Calculated properties

At the hybrid DFT (HSE06) level, a neutral Zn vacancy in Cd2HgZnSe4 (P-4m2) (32-atom cell) shows a calculated ε(lowest unoccupied) − ε(highest occupied) of 0.000 eV.
According to DFT (r2SCAN), Al1 As4 Ga1 In1 Sb1 (No. 82) (remark: doubtful: the cell and its end members may not have kept one structure) has an energy relative to the composition-weighted average of InGa₂AlAs₄ and InSb₂AlAs₄ in their I4̄ forms of 46.30 meV per atom.
At the EAM (force field) level, Co1 Fe1 Ni1 Pd1 (No. 99) shows a G_Hill of 54.50 GPa, an isotropic Young's modulus in the Voigt–Reuss–Hill (VRH) scheme of 147.4 GPa, an elastic stiffness coefficient c11 of 240.6 GPa, an elastic stiffness coefficient c12 of 102.2 GPa, an elastic stiffness coefficient c13 of 155.2 GPa and an elastic stiffness coefficient c33 of 185.7 GPa.
According to rVV10, a 2D sheet of Ge1 S4 Se6 Sn4 (No. 8) (1 ML) has a directionally averaged hole effective mass (harmonic mean) of 0.338 mₑ.
At the hybrid DFT (HSE06) level, the (010) surface of BaRh2Si2 (P21/c) (6.6 Å film) (remark: doubtful: it includes the strain energy of another functional's geometry) shows a surface energy per unit area of 1.29 J/m2.
According to SevenNet-0 (machine-learned potential), Mo on a lattice site in bcc V (sublattice concentration 1/32) has an energy of substitution of -0.42 eV.
According to PBEsol+SOC, Co1 Cu1 (112̄0) (No. 166) (d_slab = 5.0 Å) (remark: doubtful: it includes the strain energy of another functional's geometry) has a surface energy per unit area of 2.36 J/m2.
According to HISS, an O-on-S substitution (5-fold site) in Ge1 Na2 S3 (No. 14) (sublattice concentration 1/12) has a calculated maximum gap around the Fermi energy of 4.309 eV and a calculated ε(lowest unoccupied) − ε(highest occupied) of 4.309 eV.
At the rVV10 level, Mo3 Se6 Ta1 Te2 (No. 1) shows a DOS within ~0.4 eV of E_F of 0.412 states/eV per atom.
According to hybrid DFT (HSE06), Ca substituting for Mg in MgGa5 (R32) (25% Ca) (remark: doubtful) has a DOS within ~0.4 eV of E_F of 0.326 states/eV per atom.
At the r2SCAN+D3(BJ) level, a 2D sheet of Sb1 Se1 (No. 12) (3-layer-thick film) shows a workfunction of 4.79 eV.
According to vdW-DF3-opt2, In1 P1 (001) (No. 136) (d_slab = 14.6 Å) has an ionization potential of 5.28 eV. In experiments on In1 P1 (F-43m), the ionisation energy is 5.7 eV (photoemission threshold).
According to hybrid DFT (HSE06), Ga1 Ru1 Sc1 Zr1 (No. 99) (remark: doubtful: it includes the strain energy of another functional's geometry) has a heat of formation of -0.76 eV atom⁻¹.
According to HISS, the (100) surface of Mg2Cd3S3Se2 (Imm2) (4.2 Å film) has a calculated band gap of 3.48 eV.
At the DFT (r2SCAN) level, a neutral Te antisite on the Pb site (site 2 of 2) in O5 Pb2 Te1 (No. 2) (supercell size: 32 atoms, reference: pure elements) shows a formation energy E_f of 0.35 eV.
At the hybrid DFT (HSE06) level, Al3 Ga2 P5 (100) (No. 5) (d_slab = 12.9 Å) shows an average distance from each atom to its closest neighbor of 2.336 Å, a vertical distance between the film's topmost and bottommost nuclei of 12.20 Å and a minimum atomic pair distance r_min of 2.293 Å.